Relaxed structures from a DFT study of a Si vacancy near the interface of SiO2 on Si(111)

They can include metastable forms and reference structures, such as a clean host or a free molecule. Learned potentials proposed many of the starting structures, and made any amorphous part.

A periodic cell (H6O85Si181, charge -1, net moment 1 μB), relaxed in r2SCAN:
272
Lattice="11.5491 0 0 0 13.3358 0 -0.2515 0.7446 30.4363" pbc="T T T"
Si 9.575 10.228 0.501
Si 7.6 0.258 0.561
Si 9.67 3.591 0.573
Si 1.987 3.479 0.738
Si 0.073 6.947 0.667
Si 5.62 10.381 0.742
Si 3.781 0.421 0.842
Si 5.733 3.667 0.769
Si 7.714 6.96 0.807
Si 3.777 7.053 0.758
Si 1.872 10.479 0.752
Si 9.729 12.595 0.806
Si 7.702 2.514 1.347
Si 0.03 2.367 1.403
Si 1.941 5.767 1.44
Si 9.678 5.822 1.438
Si 7.621 9.25 1.42
Si 11.532 9.209 1.381
Si 5.73 5.91 1.49
Si 5.716 12.573 1.534
Si 1.759 12.738 1.483
Si 3.74 9.268 1.562
Si 3.893 2.571 1.729
Si 9.733 12.584 3.436
Si 7.723 2.516 3.737
Si 0.017 2.557 3.748
Si 1.93 5.841 3.806
Si 5.763 5.891 3.839
Si 9.654 5.859 3.796
Si -0.02 9.217 3.753
Si 7.68 9.24 3.781
Si 1.96 12.567 3.8
Si 3.828 9.228 3.889
Si 5.784 12.553 3.866
Si 3.865 2.556 4.017
Si 9.656 1.391 4.485
Si 7.708 4.748 4.546
Si -0.004 11.462 4.499
Si 7.802 11.491 4.465
Si 1.898 1.429 4.646
Si 5.818 1.433 4.647
Si 0.008 4.746 4.606
Si 1.889 8.081 4.572
Si 5.771 8.118 4.612
Si 9.608 8.101 4.554
Si 3.852 4.796 4.676
Si 3.85 11.454 4.651
Si 9.629 1.398 6.874
Si 7.706 4.755 6.912
Si 1.903 8.083 6.93
Si 9.615 8.094 6.931
Si -0.022 11.433 6.879
Si 7.743 11.443 6.865
Si 1.907 1.421 6.994
Si 5.801 1.418 6.991
Si 0.002 4.757 6.955
Si 3.849 4.778 7.009
Si 5.777 8.104 6.964
Si 3.85 11.432 6.993
Si -0.026 0.294 7.739
Si 7.724 0.296 7.73
Si 9.619 3.624 7.688
Si 5.79 3.652 7.734
Si -0.013 6.98 7.737
Si 3.837 7.003 7.749
Si 7.695 6.974 7.735
Si 1.891 10.31 7.701
Si 5.807 10.338 7.713
Si 9.627 10.319 7.722
Si 3.849 0.321 7.771
Si 1.916 3.649 7.76
Si 9.615 3.632 10.05
Si -0.035 0.285 10.105
Si 3.843 0.309 10.135
Si 7.703 0.285 10.086
Si 1.915 3.64 10.107
Si 5.792 3.641 10.081
Si -0.001 6.976 10.097
Si 3.84 6.98 10.096
Si 7.691 6.97 10.107
Si 1.887 10.29 10.063
Si 5.79 10.317 10.082
Si 9.621 10.31 10.095
Si 3.834 9.211 10.837
Si -0.028 2.521 10.857
Si 7.709 2.506 10.858
Si 3.861 2.558 10.874
Si 1.923 5.859 10.896
Si 5.751 5.851 10.888
Si 9.626 5.856 10.859
Si -0.026 9.183 10.92
Si 7.702 9.2 10.891
Si 1.897 12.499 10.863
Si 5.776 12.526 10.906
Si 9.592 12.516 10.937
Si -0.028 2.515 13.206
Si 7.716 2.494 13.211
Si 3.87 2.573 13.223
Si 9.64 5.856 13.213
Si 3.821 9.195 13.186
Si 1.882 12.472 13.216
Si 1.934 5.846 13.258
Si 5.739 5.83 13.252
Si -0.043 9.163 13.301
Si 7.698 9.193 13.257
Si 5.765 12.519 13.276
Si 9.56 12.515 13.315
Si 1.936 1.399 13.832
Si 7.714 4.727 13.917
Si 5.746 8.079 13.933
Si 5.77 1.434 14.009
Si 0.004 4.728 14.017
Si 1.925 8.067 14.029
Si 3.825 11.393 14.014
Si 9.623 1.415 14.098
Si 9.569 8.039 14.116
Si -0.071 11.395 14.065
Si 3.821 4.757 14.178
Si 7.642 11.38 14.165
Si 1.965 1.361 16.118
Si 7.733 4.685 16.231
Si 5.732 8.065 16.254
Si 5.761 1.437 16.357
Si 0.033 4.727 16.373
Si 1.934 8.057 16.387
Si 3.787 11.37 16.367
Si 11.403 11.369 16.431
Si 9.644 1.427 16.495
Si 9.526 7.964 16.519
Si 3.813 4.749 16.635
Si 7.583 11.345 16.588
Si 3.838 13.613 17.033
Si 7.492 6.816 17.144
Si 1.813 10.293 17.075
Si 0.101 13.629 17.054
Si 1.856 3.452 17.171
Si 5.848 3.666 17.157
Si 9.652 3.702 17.217
Si 0.014 6.949 17.167
Si 7.649 13.651 17.157
Si 3.897 7.069 17.31
Si 5.595 10.169 17.284
Si 9.503 10.173 17.325
H 3.778 13.668 18.515
O 0.56 13.777 18.643
O 1.581 2.966 18.749
O 6.95 6.509 18.701
O 1.729 10.313 18.71
O 7.451 0.503 18.784
O 6.197 3.91 18.767
O 9.751 3.943 18.857
O 4.175 7.459 18.92
O 5.303 9.854 18.906
O 9.482 9.946 18.976
Si 0.223 6.852 19.5
Si 1.195 1.614 19.564
Si 6.61 5.215 19.647
H 1.268 5.874 19.888
Si 4.588 8.735 19.874
O 10.31 6.3 20.038
O 0.651 8.317 20.116
Si 1.671 9.59 20.142
Si 9.564 4.854 20.195
O 7.918 11.661 20.169
Si 7.98 13.273 20.183
O 2.48 1.034 20.356
Si 8.882 10.385 20.415
O 9.496 13.76 20.411
O 7.976 4.968 20.47
O 3.192 9.214 20.542
O 0.079 1.918 20.688
O 5.373 5.42 20.681
O 5.571 8.481 21.163
O 8.025 9.241 21.172
O 1.159 10.707 21.179
Si 10.628 0.9 21.448
O 10.087 10.765 21.398
O 7.077 13.854 21.353
O 10.175 4.15 21.488
O 4.644 1.436 21.687
Si 3.041 1.432 21.813
Si -0.082 11.316 21.996
O -0.126 12.931 21.966
Si 6.72 9.135 22.133
O 2.524 2.92 22.203
Si 5.219 5.489 22.291
Si 5.964 0.894 22.425
O 10.029 1.783 22.667
O 1.412 6.846 22.676
O 6.298 10.598 22.683
O 6.642 6.043 22.796
O 3.967 6.417 22.759
Si 10.343 3.37 22.878
O 5.116 4.057 23.026
O 2.494 13.755 22.968
H 0.699 7.344 23.084
O 5.515 12.96 23.28
O 6.604 1.988 23.42
O 0.282 3.594 23.407
O 7.051 8.36 23.543
O 0.057 10.806 23.504
Si 1.852 3.4 23.602
Si 2.602 6.318 23.646
Si 6.01 11.584 23.927
O 9.383 3.975 23.996
O 2.471 4.781 24.094
Si 6.957 6.856 24.145
Si 5.897 3.223 24.171
Si 2.151 0.694 24.544
O 2.128 2.291 24.737
O 8.327 6.267 24.807
Si 0.738 10.499 24.921
O 4.807 11.081 24.871
O 7.302 11.856 24.872
O 7.036 4.009 25.014
O 2.287 10.925 24.986
O 0.694 13.529 24.997
Si 8.519 4.669 25.143
O 2.526 7.097 25.067
O 4.759 2.716 25.199
O 5.734 6.603 25.203
O 0.69 8.91 25.155
H 9.832 13.153 25.202
O 3.294 13.293 25.423
Si 3.528 11.702 25.645
Si 11.072 12.88 25.926
O -0.083 11.309 26.034
Si 1.553 7.899 26.079
Si 7.539 12.088 26.463
O 9.209 4.438 26.587
Si 5.567 6.047 26.739
Si 4.622 2.992 26.795
O 7.597 13.665 26.846
O 0.423 7.072 26.915
O 8.903 11.308 26.856
O 5.196 4.499 26.981
O 2.5 8.645 27.158
O 3.74 11.492 27.236
O 6.356 11.43 27.317
O 3.128 2.847 27.402
O 7.003 6.372 27.401
O 4.356 6.819 27.437
O 10.998 13.405 27.442
O 5.504 1.846 27.509
O 7.993 8.945 27.507
O 10.571 9.246 27.605
Si 9.169 10.04 27.826
Si 6.99 1.402 27.917
O 7.84 2.758 27.939
O 4.954 9.288 27.936
O 10.441 2.542 28.008
Si 9.215 3.583 27.976
O 9.502 6.897 27.987
Si 10.912 7.695 27.987
Si 3.784 8.185 28.041
Si 5.029 10.898 28.029
Si 7.976 7.433 28.115
Si 11.112 1.19 28.595
O 1.133 1.533 28.733
Si 2.449 2.471 28.834
O 9.304 4.45 29.341
O 9.139 10.581 29.341
O 6.998 0.768 29.39
O -0.001 7.619 29.459
O 2.047 3.876 29.565
O 7.44 7.562 29.611
O 3.358 7.938 29.559
O 5.075 11.339 29.564
O 3.527 1.582 29.665
H 5.313 4.39 29.723
H 1.706 11.175 29.695
O 10.375 13.961 29.941

A periodic cell (H6O85Si181), relaxed in r2SCAN:
272
Lattice="11.5491 0 0 0 13.3358 0 -0.2515 0.7446 30.4363" pbc="T T T"
Si 9.225 10.499 0.504
Si 7.758 13.092 0.513
Si 9.527 3.602 0.584
Si 1.957 3.449 0.725
Si 3.744 6.898 0.722
Si 11.495 7.007 0.7
Si 1.776 10.28 0.711
Si 5.475 10.287 0.722
Si 3.792 0.394 0.827
Si 5.781 3.458 0.78
Si 7.624 6.916 0.821
Si 11.293 0.196 1.113
Si 7.764 2.208 1.351
Si 1.839 5.759 1.45
Si 7.477 9.199 1.42
Si 11.287 9.335 1.387
Si 11.462 2.52 1.486
Si 5.708 5.747 1.487
Si 9.587 5.818 1.472
Si 3.654 9.108 1.542
Si 1.859 12.496 1.504
Si 5.689 12.47 1.506
Si 3.856 2.526 1.747
Si 9.864 12.67 3.467
Si 7.739 2.461 3.739
Si 0.004 2.591 3.849
Si 1.921 5.84 3.816
Si 5.755 5.854 3.835
Si 9.626 5.858 3.822
Si 7.653 9.245 3.772
Si 11.479 9.234 3.757
Si 5.812 12.532 3.839
Si 3.806 9.19 3.872
Si 1.98 12.524 3.854
Si 3.866 2.542 4.034
Si 7.857 11.511 4.416
Si 7.696 4.71 4.546
Si 5.82 1.405 4.647
Si 9.664 1.406 4.585
Si -0.001 4.785 4.648
Si 1.854 8.084 4.564
Si 5.756 8.095 4.606
Si 9.573 8.103 4.568
Si 3.892 11.415 4.645
Si 0.011 11.45 4.572
Si 1.903 1.414 4.656
Si 3.839 4.785 4.689
Si 7.764 11.445 6.84
Si 9.63 1.399 6.949
Si 7.693 4.731 6.917
Si 1.883 8.074 6.93
Si 9.594 8.086 6.943
Si -0.013 11.422 6.936
Si 1.903 1.403 7.01
Si 5.795 1.399 6.994
Si -0.008 4.756 6.991
Si 3.838 4.765 7.021
Si 5.762 8.084 6.96
Si 3.855 11.411 6.991
Si 7.716 0.282 7.748
Si 5.778 3.633 7.742
Si 9.609 3.628 7.725
Si 7.677 6.955 7.738
Si 1.901 10.292 7.722
Si 5.821 10.325 7.696
Si 9.62 10.308 7.737
Si -0.024 0.284 7.78
Si 3.848 0.3 7.777
Si 1.908 3.636 7.772
Si -0.03 6.981 7.755
Si 3.82 6.993 7.752
Si -0.037 0.276 10.139
Si 3.837 0.294 10.143
Si 7.692 0.272 10.104
Si 1.907 3.63 10.12
Si 5.783 3.628 10.089
Si 9.605 3.629 10.08
Si -0.013 6.97 10.114
Si 3.828 6.971 10.102
Si 7.677 6.957 10.111
Si 1.888 10.276 10.083
Si 5.79 10.308 10.075
Si 9.612 10.3 10.11
Si 3.836 9.2 10.846
Si -0.035 2.515 10.876
Si 3.852 2.544 10.88
Si 7.698 2.495 10.872
Si 5.739 5.839 10.894
Si 1.912 5.851 10.907
Si 9.612 5.853 10.876
Si -0.033 9.177 10.934
Si 7.693 9.188 10.898
Si 1.895 12.486 10.88
Si 5.767 12.51 10.918
Si 9.583 12.506 10.954
Si -0.036 2.509 13.221
Si 7.706 2.484 13.224
Si 3.859 2.562 13.228
Si 9.626 5.85 13.228
Si 3.817 9.185 13.198
Si 1.877 12.462 13.23
Si 1.922 5.84 13.271
Si 5.729 5.819 13.259
Si -0.054 9.156 13.315
Si 7.686 9.184 13.265
Si 5.753 12.505 13.289
Si 9.55 12.505 13.331
Si 1.928 1.39 13.842
Si 7.703 4.717 13.932
Si 5.739 8.066 13.945
Si 5.758 1.423 14.012
Si -0.009 4.722 14.027
Si 1.915 8.063 14.042
Si 3.814 11.381 14.032
Si 9.615 1.408 14.108
Si 9.555 8.031 14.128
Si -0.078 11.389 14.076
Si 3.81 4.746 14.181
Si 7.632 11.368 14.179
Si 1.957 1.354 16.128
Si 7.722 4.674 16.249
Si 5.719 8.052 16.266
Si 5.747 1.426 16.357
Si 0.018 4.722 16.38
Si 1.916 8.056 16.403
Si 3.771 11.36 16.387
Si 11.397 11.365 16.439
Si 9.636 1.42 16.503
Si 9.505 7.953 16.53
Si 3.802 4.738 16.633
Si 7.574 11.333 16.603
Si 3.829 13.604 17.042
Si 1.796 10.29 17.11
Si 0.093 13.626 17.066
Si 1.844 3.45 17.17
Si 5.833 3.652 17.163
Si 9.643 3.691 17.235
Si 7.47 6.801 17.17
Si -0.005 6.942 17.17
Si 7.637 13.646 17.151
Si 3.877 7.054 17.308
Si 5.581 10.158 17.292
Si 9.503 10.164 17.325
H 3.774 13.666 18.524
O 1.568 2.978 18.749
O 6.922 6.481 18.723
O 1.685 10.328 18.746
O 0.558 13.784 18.651
O 7.438 0.518 18.774
O 6.171 3.884 18.775
O 9.749 3.925 18.875
O 4.149 7.434 18.919
O 5.277 9.836 18.907
O 9.518 9.935 18.975
Si 0.195 6.843 19.502
Si 1.19 1.627 19.568
Si 6.585 5.181 19.667
H 1.233 5.86 19.89
Si 4.56 8.712 19.868
O 10.277 6.297 20.036
O 0.622 8.306 20.119
O 7.931 11.656 20.11
Si 9.549 4.843 20.208
Si 1.641 9.578 20.168
Si 7.989 13.266 20.156
O 2.484 1.062 20.355
Si 8.885 10.383 20.396
O 9.503 13.759 20.381
O 7.958 4.93 20.479
O 3.168 9.195 20.541
O 0.076 1.932 20.693
O 5.347 5.362 20.709
O 5.555 8.44 21.142
O 8.003 9.243 21.127
O 1.133 10.659 21.249
O 7.094 13.809 21.348
Si 10.619 0.903 21.434
O 10.059 10.769 21.414
O 10.177 4.175 21.517
O 4.671 1.44 21.657
Si 3.071 1.466 21.799
O -0.128 12.936 21.947
Si -0.112 11.322 22.02
Si 6.701 9.128 22.087
O 2.595 2.968 22.192
Si 5.204 5.479 22.318
Si 5.986 0.895 22.401
O 9.995 1.784 22.646
O 1.42 6.882 22.605
O 6.232 10.588 22.613
O 6.647 6.033 22.771
O 3.963 6.431 22.776
Si 10.37 3.354 22.88
H 0.653 7.319 22.98
O 2.517 13.802 22.965
O 5.092 4.077 23.12
O 5.528 12.982 23.287
O 6.646 2.012 23.357
O 0.328 3.489 23.377
O 7.067 8.37 23.497
Si 1.903 3.423 23.59
Si 2.572 6.367 23.625
O -0.024 10.882 23.559
Si 5.977 11.563 23.87
O 9.496 3.988 24.057
O 2.418 4.84 24.096
Si 6.985 6.867 24.099
Si 5.958 3.211 24.177
Si 2.189 0.751 24.541
O 2.26 2.347 24.74
O 8.358 6.288 24.768
O 4.773 11.078 24.824
O 7.287 11.751 24.81
O 7.109 4.014 24.977
O 2.433 7.174 25.031
Si 0.692 10.587 24.961
O 2.257 10.951 24.956
O 0.696 13.667 24.973
Si 8.567 4.7 25.136
H 9.829 13.161 25.057
O 5.757 6.624 25.153
O 0.602 9.01 25.244
O 4.933 2.629 25.282
O 3.286 13.299 25.432
Si 3.511 11.703 25.617
Si 11.045 13.01 25.852
Si 1.499 7.963 26.086
O -0.045 11.467 26.091
Si 7.504 12.037 26.388
O 9.181 4.502 26.624
Si 5.601 6.094 26.689
O 7.52 13.624 26.707
Si 4.809 3.014 26.85
O 8.901 11.329 26.802
O 5.358 4.53 26.969
O 0.376 7.154 26.955
O 2.486 8.656 27.168
O 3.73 11.456 27.203
O 4.326 6.797 27.349
O 6.344 11.385 27.287
O 10.821 13.672 27.312
O 3.307 2.93 27.433
O 7.008 6.497 27.353
O 7.972 9.042 27.622
O 5.682 1.947 27.691
O 10.547 9.359 27.756
Si 7.137 1.303 27.914
O 8.166 2.521 27.945
O 4.941 9.247 27.948
Si 9.135 10.156 27.886
Si 9.313 3.635 27.989
O 9.484 6.977 28.021
Si 10.886 7.783 28.037
Si 3.769 8.141 28.013
Si 5.013 10.86 27.999
O 10.725 2.854 28.088
Si 7.958 7.505 28.145
Si 11.257 1.37 28.461
O 1.312 1.484 28.461
Si 2.55 2.47 28.779
O 9.02 10.847 29.342
O 7.209 13.857 29.326
O 9.186 4.491 29.363
O -0.029 7.658 29.512
O 3.362 7.816 29.528
O 5.032 11.309 29.539
O 2.009 3.797 29.571
O 7.385 7.529 29.632
O 3.56 1.559 29.666
H 5.345 4.217 29.735
H 1.626 11.047 29.657
O 10.689 0.827 29.908

A periodic cell (H6O85Si181, charge +1, net moment 1 μB), relaxed in r2SCAN:
272
Lattice="11.5491 0 0 0 13.3358 0 -0.2515 0.7446 30.4363" pbc="T T T"
Si 9.538 3.679 0.533
Si 7.652 0.265 0.724
Si 11.437 0.343 0.731
Si 1.978 3.508 0.701
Si 0.016 6.928 0.743
Si 3.742 6.964 0.724
Si 1.846 10.302 0.702
Si 5.599 10.379 0.692
Si 3.798 0.425 0.774
Si 5.648 3.654 0.771
Si 7.614 6.896 0.855
Si 9.575 10.389 0.853
Si 7.623 2.538 1.349
Si 11.484 2.582 1.378
Si 7.578 9.216 1.374
Si 1.86 12.547 1.403
Si 1.895 5.755 1.489
Si 9.6 5.84 1.49
Si 3.747 9.181 1.501
Si 11.492 9.172 1.49
Si 5.692 12.561 1.511
Si 5.649 5.855 1.572
Si 3.821 2.538 1.736
Si 9.582 12.702 1.878
Si 7.633 2.43 3.713
Si 11.456 2.45 3.733
Si 1.844 5.74 3.841
Si 9.568 5.773 3.835
Si 3.758 9.118 3.843
Si 7.59 9.129 3.756
Si 11.444 9.095 3.821
Si 1.841 12.492 3.766
Si 5.67 5.773 3.896
Si 5.677 12.503 3.853
Si 3.776 2.478 4.02
Si 9.55 1.13 4.251
Si 1.812 1.348 4.632
Si 7.641 4.645 4.591
Si 11.463 4.644 4.637
Si 1.845 7.985 4.622
Si 5.693 8.009 4.638
Si 9.507 8.007 4.606
Si 0.046 11.271 4.629
Si 3.757 11.338 4.638
Si 5.737 1.364 4.661
Si 3.762 4.701 4.731
Si 7.536 11.296 4.65
Si 9.539 1.202 6.747
Si 7.628 4.648 6.942
Si 1.818 1.319 6.989
Si 5.718 1.327 7.002
Si 11.465 4.638 6.976
Si 1.833 7.974 6.967
Si 5.693 8 6.987
Si 9.527 7.992 6.971
Si 3.754 11.339 6.991
Si 7.606 11.312 6.984
Si 11.44 11.333 6.963
Si 3.765 4.67 7.052
Si 9.537 3.462 7.642
Si 7.639 0.197 7.738
Si 11.434 0.208 7.749
Si 1.831 10.193 7.745
Si 3.767 0.229 7.774
Si 1.832 3.541 7.785
Si 5.713 3.553 7.767
Si 3.766 6.894 7.788
Si 7.612 6.872 7.77
Si 11.453 6.871 7.756
Si 5.676 10.213 7.785
Si 9.532 10.207 7.775
Si 9.541 3.511 10.029
Si 1.84 3.547 10.131
Si 5.723 3.555 10.111
Si -0.075 6.882 10.116
Si 3.769 6.889 10.132
Si 7.614 6.884 10.135
Si 1.811 10.201 10.107
Si 5.691 10.224 10.14
Si 9.545 10.223 10.142
Si 7.633 13.541 10.101
Si 11.432 13.541 10.12
Si 3.769 13.56 10.142
Si 9.55 5.75 10.85
Si 7.641 2.42 10.883
Si 11.446 2.435 10.878
Si 3.79 2.473 10.891
Si 1.85 5.77 10.919
Si 5.683 5.764 10.921
Si 3.752 9.112 10.888
Si 7.622 9.115 10.925
Si 1.822 12.422 10.87
Si 5.704 12.447 10.922
Si 11.447 9.09 10.952
Si 9.517 12.438 10.962
Si -0.094 2.447 13.226
Si 7.66 2.424 13.237
Si 3.809 2.505 13.239
Si 9.572 5.777 13.213
Si 3.753 9.118 13.231
Si 1.819 12.408 13.221
Si 1.869 5.777 13.282
Si 5.682 5.76 13.282
Si -0.106 9.091 13.332
Si 7.632 9.129 13.289
Si 5.705 12.453 13.295
Si 9.497 12.451 13.341
Si 1.875 1.334 13.838
Si 7.656 4.656 13.948
Si 5.71 1.369 14.023
Si -0.065 4.663 14.025
Si 5.688 8.007 13.965
Si 3.76 11.328 14.02
Si 9.566 1.35 14.131
Si 1.86 7.996 14.068
Si 9.502 7.963 14.129
Si 11.422 11.334 14.072
Si 3.763 4.692 14.194
Si 7.583 11.32 14.197
Si 1.921 1.32 16.123
Si 7.69 4.63 16.267
Si 5.689 8.015 16.286
Si 5.708 1.389 16.367
Si -0.025 4.687 16.376
Si 1.881 8.011 16.425
Si 3.734 11.321 16.369
Si 11.368 11.337 16.432
Si 9.603 1.381 16.529
Si 9.469 7.912 16.534
Si 3.772 4.712 16.644
Si 7.543 11.309 16.625
Si 3.79 13.56 17.031
Si 1.814 3.429 17.148
Si 1.763 10.255 17.101
Si 0.07 13.596 17.082
Si 5.796 3.615 17.179
Si 7.441 6.758 17.186
Si -0.043 6.902 17.177
Si 7.598 13.625 17.182
Si 9.616 3.655 17.256
Si 3.851 7.03 17.34
Si 5.548 10.135 17.288
Si 9.486 10.134 17.317
H 3.734 13.597 18.511
O 1.534 2.976 18.725
O 6.908 6.433 18.74
O 1.657 10.309 18.732
O 0.566 13.765 18.656
O 7.396 0.529 18.803
O 6.13 3.846 18.788
O 9.739 3.898 18.893
O 4.144 7.423 18.942
O 5.228 9.84 18.901
O 9.553 9.92 18.964
Si 0.142 6.829 19.511
Si 1.204 1.621 19.556
Si 6.556 5.137 19.687
H 1.172 5.845 19.919
Si 4.53 8.722 19.882
O 10.214 6.295 20.026
O 0.573 8.3 20.104
O 7.969 11.663 20.055
Si 9.525 4.824 20.222
Si 1.602 9.564 20.159
Si 8.022 13.27 20.154
O 2.543 1.095 20.29
O 9.54 13.778 20.319
Si 8.901 10.381 20.374
O 7.931 4.864 20.493
O 3.124 9.177 20.538
O 0.113 1.923 20.701
O 5.311 5.333 20.718
O 7.987 9.248 21.068
O 5.526 8.52 21.168
O 1.106 10.66 21.228
Si 10.622 0.912 21.418
O 10.044 10.76 21.43
O 7.214 13.773 21.424
O 10.197 4.205 21.537
O 4.787 1.395 21.559
Si 3.189 1.483 21.712
O -0.146 12.937 21.942
Si -0.123 11.324 22.019
O 2.75 2.993 22.127
Si 6.717 9.188 22.072
Si 5.19 5.512 22.327
Si 6.059 0.898 22.411
O 9.966 1.804 22.61
O 1.415 6.953 22.578
O 6.348 10.664 22.638
O 6.648 6.098 22.692
O 3.947 6.466 22.783
Si 10.447 3.345 22.868
H 0.626 7.355 22.947
O 2.666 13.808 22.876
O 5.101 4.136 23.182
O 0.439 3.314 23.26
O 6.647 2.061 23.351
O 5.622 13.027 23.366
Si 2.007 3.407 23.515
O 7.105 8.422 23.467
Si 2.54 6.403 23.61
O 0.001 10.892 23.558
Si 6.079 11.599 23.928
O 2.365 4.865 24.036
Si 7.042 6.907 24.02
O 9.737 4.046 24.125
Si 6.038 3.284 24.186
Si 2.31 0.761 24.439
O 8.45 6.36 24.639
O 2.441 2.353 24.668
O 0.78 13.693 24.723
O 7.268 4.086 24.827
O 4.844 11.077 24.828
O 2.306 10.933 24.94
O 7.369 11.771 24.917
H 9.879 13.159 24.878
O 2.355 7.185 25.031
Si 0.722 10.645 24.967
Si 8.687 4.796 25.065
O 5.82 6.625 25.07
O 0.575 9.088 25.316
O 5.152 2.795 25.446
O 3.336 13.285 25.389
Si 3.56 11.694 25.592
Si 11.122 13.13 25.645
Si 1.463 7.998 26.104
O 0.018 11.613 26.055
Si 7.542 12.016 26.513
O 9.146 4.691 26.616
Si 5.749 6.313 26.659
O 7.47 13.584 26.901
O 10.931 0.68 26.975
Si 5.152 3.271 26.99
O 0.319 7.234 26.986
O 8.946 11.39 27.038
O 5.829 4.751 27.074
O 7.014 7.159 27.18
O 2.48 8.644 27.193
O 3.755 11.451 27.187
O 4.362 6.831 27.274
O 6.365 11.255 27.288
O 3.652 3.307 27.57
O 8.523 2.445 27.821
O 5.962 2.202 27.893
O 10.959 3.189 27.892
Si 9.444 3.756 27.901
Si 7.345 1.387 28.039
O 1.551 1.765 27.996
Si 3.753 8.107 28.031
O 10.635 9.496 27.976
Si 5.01 10.856 28.021
Si -0.053 1.672 28.098
O 9.449 7.162 28.082
Si 10.896 7.88 28.113
O 4.885 9.25 28.107
Si 7.955 7.726 28.33
Si 9.307 10.398 28.262
O 8.075 9.341 28.425
Si 2.708 2.651 28.688
O 9.204 4.518 29.318
O 7.458 0.742 29.528
O 11.022 1.054 29.527
O 3.341 7.673 29.525
O 5.062 11.418 29.531
O 3.546 1.604 29.616
O 2.039 3.865 29.556
O 0.009 7.601 29.556
H 1.596 10.973 29.648
O 9.436 11.271 29.634
H 5.203 4.424 29.733
O 7.269 7.24 29.698
